Calculated properties

the reaction Cu(hfac)2(g) + 5 H2(g) + 8 O2(g) → Cu(s) + 10 CO2(g) + 12 HF(g), hfac: hexafluoroacetylacetonate
functional: optB88-vdW//rev-vdW-DF2
remark: this method missed its lab check, putting depositions too far uphill
electronic energy change of the reaction, ΔE: -39.38 eV
thermodynamic driving force as ΔG of reaction at 200 °C, each gas at 1 bar: -44.70 eV
thermodynamic driving force as ΔG of reaction at 300 °C, each gas at 1 bar: -45.92 eV
thermodynamic driving force as ΔG of reaction at 400 °C, each gas at 1 bar: -47.14 eV

adsorbate-free Co (0001) facet, Cl atom (bonded to 3 Co of the surface) of the adsorbed product of the step TaCl5 → TaCl4* + Cl*, θ = 1.19 nm⁻²
functional: r2SCAN ΔSCF on r2SCAN+rVV10 geometries
remark: not checked against measurements; the product may have lower forms
ΔE$_B$(Cl 2p3/2) + Φ(adsorbate-free surface), relative to the average over 5 Cl bonded to Ta in gaseous TaCl$_5$: -2.32 eV
initial-state part of the Cl 2p3/2 shift (relative to Cl bonded to Ta in gaseous TaCl5, a mean over 5 such atoms, after adding the adsorbate-free surface's work function): 0.24 eV
final-state (screening) part of the Cl 2p3/2 shift (relative to Cl bonded to Ta in gaseous TaCl5, a mean over 5 such atoms, after adding the adsorbate-free surface's work function): -2.56 eV